## Tl₂HfO₃ (space group P2₁/m)
DFT (r2SCAN) results
Wulff-averaged surface energy: 0.25 J/m²
dominant facet family's share of the equilibrium crystal shape (ECS) area: 39 %
degree of flatness of the equilibrium particle shape: 1.04
elongation ratio of the Wulff shape: 2.5
particle sphericity from the Wulff construction: 0.78
E_f of a 5 nm nanoparticle: -2.120 eV atom⁻¹

## Y2Os2O7 (space group Fd-3m)
DFT (r2SCAN) results
heat of formation: -2.4 eV atom⁻¹

## Pr₃RhTe₄(112̄0) surface (space group R3m)
r2SCAN+rVV10 results
remark: 4f levels left out
ionization potential: 3.7 eV

## K₂ZnSnO₃ (space group P2₁3)
DFT (r2SCAN) results
heat of formation: -1.5 eV atom⁻¹

## Zr₅TaN₆ (space group C2/m)
DFT (r2SCAN) results
net spin moment: 0.0 μB per atom

## Cs₅Pd₇Sc₅Te₁₉(0001) surface (space group P3m1)
r2SCAN+rVV10 results
surface energy γ: 0.2 J/m²

## CaThN₂ (space group I4₁/amd)
DFT (r2SCAN) results
bulk modulus: 131 GPa

## Ba₅Ge₂N₆ (space group C2/m)
r2SCAN+rVV10 results
crystallographic density D_x: 5.77 g/cm^3
decomposition energy ΔE_d (compound minus competing phases): 72 meV per atom
cohesive energy (E_coh): 4.41 eV atom⁻¹

## Ni₁₂In₁₀SnBi₃ (space group R3m)
DFT (r2SCAN) results
heat of formation: -0.2 eV atom⁻¹

## SrZnO₂(011) surface (space group Pnma)
DFT (r2SCAN) results
surface energy γ: 1.2 J/m²

## Cu₆Ga₆Te₅Se₇(11̄0) surface (space group P1)
r2SCAN+rVV10 results
surface energy γ: 0.5 J/m²

## TiTaCo2SiP (space group P-4m2)
r2SCAN+rVV10 results
volume: 14 A^3/atom

## Mg₄VO₅ (space group I4/m)
r2SCAN+U results
heat of formation: -2.9 eV atom⁻¹

## Ag₈Mo₃O₁₂(AsO₄) (space group P4̄m2)
DFT (r2SCAN) results
heat of formation: -1.2 eV atom⁻¹

## Ga₅Rh₃GeO₁₄(101̄4) surface (space group R3)
DFT (r2SCAN) results
remark: may be polar
surface energy γ: 1.5 J/m²

## ZrHgSiTe (space group P4/nmm)
r2SCAN+rVV10 results
crystallographic density D_x: 7.85 g/cm^3
decomposition energy ΔE_d (compound minus competing phases): 21 meV per atom
cohesive energy (E_coh): 4.18 eV atom⁻¹
DOS at E_F: 0.21 per eV per atom

## Pt₄Si(131) surface (space group Cmmm)
DFT (r2SCAN) results
surface energy γ: 1.6 J/m²

## Rh2Ir2Pt4P3 (space group I41md)
DFT (r2SCAN) results
volume: 15 A^3/atom

## Pb₃CdRu₄O₁₄ (space group Pmna), neutral missing oxygen atom (VO)
DFT (r2SCAN) results
vacancy-induced change in total magnetic moment: -1.09 Bohr magnetons

## LiBa₂₄Sb₆I₂₉(111̄) surface (space group P1)
DFT (r2SCAN) results
remark: perhaps lowered by a distortion
surface energy γ: 0.2 J/m²

## La₁₆Rh₁₅In₈C (space group Cm)
a learned potential, on a structure that the potential relaxed and DFT didn't results
V_MLIP (MLIP-relaxed geometry, not DFT-relaxed): 23.11 A^3/atom
ΔE_f with both energy and relaxation from an ML potential instead of DFT: -0.653 eV atom⁻¹
energy relative to competing phases from a machine-learning potential, on a geometry optimized with the potential but not with DFT: 81 meV per atom

## CaHfSiO5 (space group C2/c)
DFT (r2SCAN) results
heat of formation: -3.5 eV atom⁻¹

## Ba₂₁OSe₆S₈F₁₂ (space group P31m)
DFT (r2SCAN) results
shear modulus G: 24 GPa
modulus of elasticity in tension: 61 GPa

## SrIn₂S₄ (space group Cccm)
the study of doping limits (r2SCAN, against HSE06's band edges) results
p-type doping limit relative to the valence band maximum: 0.75 eV